First-principles data

Calculations on an N atom (in NH2; bonded to 2 H, and to 2 Cu of the surface) of the adsorbed product of the step NH3 → NH2* + H* (NH3 dissociates at a bond to H) on bare Cu(100) slab (surface concentration Γ = 0.99 nm⁻²) with RPBE ΔSCF on r2SCAN+rVV10 geometries (remark: not checked against measurements; the product may have lower forms) yield a N 1s BE shift from N with 3 bonded H neighbors in NH₃ vapor (WF of the adsorbate-free surface added) of -3.53 eV.

Calculations on an N atom (in Cl3H2NTa; bonded to 2 H and Ta) of the adsorbed product of the step O-TaCl4* + NH3 → O-TaCl3(NH2)* + HCl (earlier: TaCl5 binds at O-H and loses Cl as HCl) on (101)-oriented α-cristobalite SiO₂ with a single-silanol surface concentration of 4.9 × 10¹⁴ cm⁻² (surface concentration Γ = 0.61 nm⁻²) with HSE06 ΔSCF on r2SCAN+rVV10 geometries (remark: not checked against measurements; the product may have lower forms) yield a N 1s core-level shift with respect to N bound to 3 H atoms in gaseous NH₃ of -0.91 eV.

Calculations on an N atom (in C12H29N3Ta; bonded to 2 C and Ta; one of 2 alike) of the adsorbed product of the step N-H* + Ta(NtBu)(NEt2)3 → N-Ta(NtBu)(NEt2)2* + HNEt2 on β-Si3N4(0001) with 6.0 NH2 and 6.0 NH per nm² (coverage 0.67 per nm²) with HSE06 ΔSCF on r2SCAN+rVV10 geometries (remark: not checked against measurements; the product may have lower forms) yield a N 1s CLS vs. N bonded to 2 C and Ta in the free Ta(NtBu)(NEt2)3 molecule of -0.78 eV.

Calculations on an N atom (in C12H30N4W; bonded to C and W, and to Ta of the surface; one of 2 alike) of reacted W(NtBu)2(NMe2)2 (split into C10H24N3W (on N and Ta) and C2H6N (on Ta)) on TaN(100) (cubic, clean, distorted) (surface concentration Γ = 0.65 nm⁻²) with PBEsol ΔSCF on r2SCAN+rVV10 geometries (remark: not checked against measurements; the thin slab distorts; the surface is metastable, as it has a lower form; the slab is probably too thin, so it may be 0.4 eV off; other products may be lower) yield a core-level N 1s binding-energy shift (relative to N bonded to C and W in gaseous W(NtBu)2(NMe2)2, after adding the adsorbate-free surface's work function) of -0.95 eV.

Calculations on an N atom (bonded to 3 Si at 1.70 to 1.86 Å; 1.9 Å from the defect's centre; 3.6 Å into the amorphous Si3N4 from the interface at the N face (000-1) of Al0.25Ga0.75N) at a Si dangling bond (backed by three N) (charge -1; 5.2 Å into the amorphous Si3N4 from the interface at the N face (000-1) of Al0.25Ga0.75N) in a stack of Si₃N₄ on polar-face Al₀.₂₅Ga₀.₇₅N with r2SCAN ΔSCF on HSE06 geometries (remark: atoms' shifts narrowly missed their lab check; one small model of the interface; includes this model's interface dipole) yield a N 1s core-level shift (CLS) from the mean binding energy inside the Al₀.₂₅Ga₀.₇₅N in the absence of the defect of -1.27 eV.

Calculations on a native nitrogen interstitial complexed with aluminum-site zirconium in wurtzite aluminum nitride (P6₃mc) (charge 0, atom: N with 1 N at 1.48 Å, 2 Al at 1.78 to 1.91 Å and 1 Zr at 2.08 Å, part of the defect) with HSE06 ΔSCF on r2SCAN geometries (remark: such values missed their lab check) yield a N 1s binding energy shift with respect to the pristine bulk of 0.19 eV.

With RPBE ΔSCF on r2SCAN+rVV10 geometries, we obtain for an N atom (bonded to 2 C and Zr; one of 2 alike) of intact adsorbed ZrCp(NMe2)3 on Ru(0001), with a quarter layer of O in hcp hollows (2×2) (coverage 0.99 per nm²) (remark: not checked against measurements; the hole is probably overscreened in this small cell) a core-level N 1s binding-energy shift (relative to N bonded to 2 C and Zr in gaseous ZrCp(NMe2)3, a mean over 3 such atoms, after adding the adsorbate-free surface's work function) of -0.05 eV.

Calculations on an N atom (in C12H31MoN4; bonded to H, 2 C and Mo; donating an H bond to O) of reacted Mo(NtBu)2(NMe2)2 (turned into C12H31MoN4 (with H from the slab, on O)) on am-Al₂O₃ with a surface OH concentration of 7.2 per nm² (surface concentration Γ = 0.45 nm⁻²) with PBEsol ΔSCF on r2SCAN+rVV10 geometries (remark: not checked against measurements; one small patch, and a learned potential made the glass; the surface is metastable, as it has a lower form; other products may be lower) yield a N 1s ΔE_B vs. gas-phase Mo(NtBu)2(NMe2)2 N bonded to 2 C and Mo of 1.83 eV.

With HSE06 ΔSCF on r2SCAN+rVV10 geometries, we obtain for an N atom (in a molecule with no bond to the surface; bonded to 2 C and Si; accepting an H bond from O) of intact adsorbed SiH3(NiPr2) on am-InGaZnO₄ with a surface OH concentration of 6.9 per nm² (surface concentration Γ = 0.86 nm⁻²) (remark: not checked against measurements; one small patch, and a learned potential made the glass; the surface is metastable, as it has a lower form) a chemical shift of the nitrogen 1s binding energy relative to nitrogen bound to 2 C and Si in SiH₃(NiPr₂) vapour of -0.24 eV.

Calculations on an N atom (in C7H12NOZr; bonded to 2 C and Zr; accepting an H bond from O) of the adsorbed product of the step O-Zr(C5H5)(NMe2)2* + H2O → O-Zr(C5H5)(NMe2)(OH)* + HNMe2 (earlier: ZrCp(NMe2)3 binds at O-H and loses NMe2 as HNMe2) on hydroxylated hexagonal La₂O₃(0001) with a surface OH concentration of 10.0 × 10¹⁴ cm⁻² (surface concentration Γ = 0.83 nm⁻²) with r2SCAN ΔSCF on r2SCAN+rVV10 geometries (remark: not checked against measurements; one of several forms of this termination; the surface is metastable, as it has a lower form; the product may have lower forms; a little less sure, as it converged slowly) yield a ΔBE N 1s vs. isolated ZrCp(NMe2)3 molecule (N bonded to 2 C and Zr, 3-atom average) of -1.89 eV and a final-state (screening) part of the N 1s shift (relative to N bonded to 2 C and Zr in gaseous ZrCp(NMe2)3, a mean over 3 such atoms) of -0.71 eV.